Formula & Symmetry & System & Functional & Remark & Result \\
\hline
GaN & No. 186 & recoiling Ga atom, wurtzite structure, bonded to 4 N, 192-atom cell at 0 K, kicked along [0.78 0.11 -0.89 -1], 52° from pointing at a bonded neighbour, on a line that passes 1.1 Å from the Ga atom 4.4 Å ahead, one trajectory after a recoil of 29.7 eV & r²SCAN molecular dynamics & - & distance of the struck atom from its site (at 58.24 fs) 3.40 Å; distance of the struck atom from its site (at 86.42 fs) 3.48 Å; distance of the struck atom from its site (at 131.15 fs) 3.61 Å; distance of the struck atom from its site (at 193.09 fs) 3.77 Å; distance of the struck atom from its site (at 288.91 fs) 4.27 Å; distance of the struck atom from its site (at 436.28 fs) 4.44 Å \\
Sb2Te3 & - & recoiling Te atom, tetradymite structure, bonded to 6 Sb, 140-atom cell at 0 K, at r2SCAN+rVV10's lattice, kicked along [0.07 -1 0.93 0.13], 47° from pointing at a bonded neighbour, on a line that passes 1.9 Å from the Te atom 4.0 Å ahead, one trajectory after a recoil of 13.1 eV & r²SCAN molecular dynamics & - & distance of the struck atom from its site (at 881.9 fs) 3.29 Å \\
WSe2 & - & recoiling Se atom, 2H polytype, bonded to 3 W, 150-atom cell at 0 K, at r2SCAN+rVV10's lattice, kicked along [0.8 -1 0.2 -0.14], 60° from pointing at a bonded neighbour, on a line that passes 1.5 Å from the Se atom 3.0 Å ahead, one trajectory after a recoil of 15.7 eV & r²SCAN molecular dynamics & may be off, as a trajectory didn't conserve energy well & distance of the struck atom from its site (at 697.46 fs) 4.21 Å; distance of the struck atom from its site (at 1042.46 fs) 4.93 Å \\
MoS2 & - & recoiling Mo atom, 2H polytype, bonded to 6 S, 150-atom cell at 0 K, at r2SCAN+rVV10's lattice, kicked along [-1 0.5 0.5 0.29], 24° from pointing at a bonded neighbour, on a line that passes 1.0 Å from the S atom 2.2 Å ahead, one trajectory after a recoil of 20.6 eV & r²SCAN molecular dynamics & - & distance of the struck atom from its site (at 6.56 fs) 0.41 Å; distance of the struck atom from its site (at 10.36 fs) 0.63 Å; distance of the struck atom from its site (at 14.64 fs) 0.85 Å; distance of the struck atom from its site (at 21.34 fs) 1.12 Å; distance of the struck atom from its site (at 30.1 fs) 1.39 Å; distance of the struck atom from its site (at 46.75 fs) 1.85 Å \\
AlSb & No. 216 & recoiling Al atom, bonded to 4 Sb, 144-atom cell at 0 K, kicked about 3° off [111], 3° from pointing at a bonded neighbour, on a line that passes 0.1 Å from the Sb atom 2.7 Å ahead, one trajectory after a recoil of 13.1 eV & r²SCAN molecular dynamics & - & distance of the struck atom from its site (at 3.5 fs) 0.34 Å; distance of the struck atom from its site (at 4.69 fs) 0.45 Å; distance of the struck atom from its site (at 7.2 fs) 0.67 Å; distance of the struck atom from its site (at 11.94 fs) 0.98 Å; distance of the struck atom from its site (at 15.8 fs) 1.04 Å; distance of the struck atom from its site (at 24.23 fs) 0.68 Å \\
AlN & No. 186 & recoiling Al atom, wurtzite structure, bonded to 4 N, 192-atom cell at 0 K, kicked about 3° off [0001], 3° from pointing at a bonded neighbour, on a line that passes 0.1 Å from the N atom 1.9 Å ahead, one trajectory after a recoil of 106 eV & r²SCAN molecular dynamics & - & distance of the struck atom from its site (at 3.28 fs) 0.87 Å; distance of the struck atom from its site (at 5.07 fs) 1.21 Å; distance of the struck atom from its site (at 7.03 fs) 1.41 Å; distance of the struck atom from its site (at 10.82 fs) 1.65 Å; distance of the struck atom from its site (at 16.02 fs) 1.89 Å; distance of the struck atom from its site (at 23.92 fs) 2.08 Å \\
GaSb & F-43m & recoiling Ga atom, bonded to 4 Sb, 144-atom cell at 0 K, kicked about 3° off [110], 38° from pointing at a bonded neighbour, on a line that passes 0.2 Å from the Ga atom 4.3 Å ahead, one trajectory after a recoil of 8.29 eV & r²SCAN molecular dynamics & - & distance of the struck atom from its site (at 60.65 fs) 2.10 Å; distance of the struck atom from its site (at 89.26 fs) 2.80 Å; distance of the struck atom from its site (at 128.85 fs) 3.51 Å; distance of the struck atom from its site (at 196.35 fs) 4.03 Å; distance of the struck atom from its site (at 293.85 fs) 4.56 Å; distance of the struck atom from its site (at 436.35 fs) 5.44 Å \\
InGaZnO4 & - & recoiling O atom, layered, Ga/Zn-ordered structure, axes b < a < c, bonded to 3 In and 1 Zn, 182-atom cell at 0 K, kicked about 3° off [001], 60° from pointing at a bonded neighbour, on a line that passes 1.7 Å from the Zn atom 4.1 Å ahead, one trajectory after a recoil of 14.3 eV & r²SCAN molecular dynamics & may be off, as a trajectory didn't conserve energy well & distance of the struck atom from its site (at 27.4 fs) 2.52 Å; distance of the struck atom from its site (at 42.39 fs) 3.07 Å; distance of the struck atom from its site (at 63.83 fs) 3.23 Å; distance of the struck atom from its site (at 92.93 fs) 3.42 Å; distance of the struck atom from its site (at 141.68 fs) 3.28 Å; distance of the struck atom from its site (at 209.18 fs) 3.91 Å \\